First-principles data

Formula, Space group, System, Theory, Remark, Result, measured
(101) AgYTe2 surface, "P-421m, No. 113", "top layer Te, then AgTe, from the bulk band edges", r2SCAN+rVV10, -, ionization potential 5.25 eV, -
alpha-Si3N4, P31c, "interstitial Zn, in the growth that favours it most", r2SCAN with HSE06 band edges, further charges may be stable, defect formation energy of the +2 charge state for E_F at the valence band edge -2.27 eV; defect formation energy of the +1 charge state for E_F at the valence band edge 0.45 eV; defect formation energy of the 0 charge state for E_F at the valence band edge 3.92 eV; defect formation energy of the -1 charge state for E_F at the valence band edge 9.51 eV; defect formation energy of the -2 charge state for E_F at the valence band edge 14.95 eV; defect formation energy of the -3 charge state for E_F at the valence band edge 21.31 eV, -
(001) ZnMgSrGe2 surface, "I-4m2, No. 119", "top layer a half layer of Sr, then Ge", DFT-r2SCAN, -, "shift of the outer Sr atoms toward the vacuum, relative to the slab midplane -0.19 Å", -
(001) pre-perovskite lead(II) titanate surface, -, "top layer PbTiO3, then PbTiO3, from the bulk band edges", DFT-r2SCAN, -, ionization potential 5.85 eV, PbTiO3 (P4mm): ionisation energy = 6.9 eV (valence band maximum relative to vacuum)
MgGe2O5, "P-1, No. 2", Li-for-Mg substitution, r2SCAN with HSE06 band edges, further charges may be stable, zero-phonon line for electron capture in charge state 0 3.24 eV; Franck-Condon shift d_FC for capture of an electron by a center of charge 0 1.20 eV; mean energy of the phonons coupled to electron capture by a center of charge 0 63 meV; Huang–Rhys factor (lower bound) for electron capture in the 0 charge state 19.0; classical ΔE_b for nonradiative electron capture at charge 0 0.87 eV; peak emission energy E_em for electron capture at charge 0 (if radiative) 2.04 eV, -
monoclinic HfO2, P21/c, Mg on Hf's site next to Si on Hf's site, DFT-HSE06, -, binding energy of the complex for Mg(Hf)⁻² + Si(Hf)⁰ -> (Mg(Hf)–Si(Hf))⁻² (energy cost of separating the pair) 0.60 eV, -
(11-1) AgHfO5P surface, "C2/c, No. 15", "top layer Ag, then 2 O, from the bulk band edges", DFT-r2SCAN, -, conduction band minimum below the vacuum level 3.64 eV, -
(100) beryllium monosulfide surface, "P42/mnm, No. 136", "top layer Be, then S, from the bulk band edges", DFT-HSE06, -, ionization potential 7.13 eV, -